adsorbate-free m-HfO2(-111), etch step *HfCl + HCl(g) → *HfCl-Cl + H (on 1 O) (HCl splitting its H-Cl bond; once the site has reacted with 1 HCl), A = 1.31 nm² per surface cell
functional: ωB97M-V//r2SCAN+rVV10
remark: not checked against measurements; other bonds change too; the product isn't quite the equation's
reaction energy (from the separated reactants to the product): -1.10 eV

amorphous Al2O3 with 7.2×10¹⁴ OH/cm², reaction [C2H5S]* + MoCl5 → Cl* + [C2H5S]MoCl4 at a full inhibitor layer of ethanethiol (bound by EtSH + OH* → C2H5S* + H2O; 4.5 per nm²), slab cell with a surface area of 1.11 nm²
functional: optB88-vdW//r2SCAN+rVV10
remark: not checked against measurements; one patch of a glass that a learned potential made; the slab has a lower form
reaction energy (from the separated reactants to the adsorbed products): -1.22 eV
reaction energy (from the separated reactants to the separated products): -0.64 eV